We ran DFT (r2SCAN) on the S_Si substitutional defect at the (113) twin boundary in C54-type TiSi₂ (areal solute density 1/0.72 nm⁻², indices referred to a cell with a < b < c) (remark: not checked against measurements) and found that its E_seg at the most stable segregation site, relative to a substitutional site in bulk TiSi₂ (negative if bound) is -0.32 eV. We ran rev-vdW-DF2//r²SCAN+rVV10 on the reaction MoO2Cl2 → MoO2Cl* + Cl* at a full inhibitor layer of trimethoxy(propyl)silane (bound by Si(nPr)(OMe)3 + H* → SiC5H13O2* + CH4O; 2.5 per nm²), less one molecule per cell, on amorphous HfO2 with 6.7 OH per nm² (1.19 nm² cell) (remark: not checked against measurements; one patch of a glass that a learned potential made) and found that its ΔE_r for forming the adsorbed products from the non-interacting reactants is -1.16 eV.